Simulation summary

DFT-r2SCAN predicts that an O atom (neighbours Ga at 1.85 Å (which has 4 O), Ga at 1.89 Å (4 O), Zn at 2.03 Å (4 O); 2.53 Å from the defect) at an O vacancy (charge +2; the missing O was bonded to 1 In, 1 Ga and 1 Zn; nearest metals Zn at 2.4 Å, In at 2.5 Å, Ga at 2.7 Å, Zn at 3.0 Å and In at 3.2 Å) in amorphous InGaZnO4 of low density (5.53 g/cm³) (remark: such values missed their lab check; a learned potential made the glass) has a ¹⁷O quadrupole coupling constant (C_Q) of 4.74 MHz and an asymmetry parameter η of the electric field gradient tensor of 0.18.